Simulation summary

* luzonite Ga0.75Al0.25As (space group No. 215), C interstitial, alloy with ordered site occupancies: r²SCAN Bader charge of the C atom (defect charge +1) -1.44 e, Bader charge of the C atom (defect charge 0) -1.48 e, Bader charge of the C atom (defect charge -1) -1.49 e
* Al4Sb3As (space group P-43m), C on Al's site, an ordered alloy: r2SCAN+rVV10 Bader charge of the C atom (defect charge +1) -1.03 e, Bader charge of the C atom (defect charge 0) -0.92 e, Bader charge of the C atom (defect charge -1) -0.85 e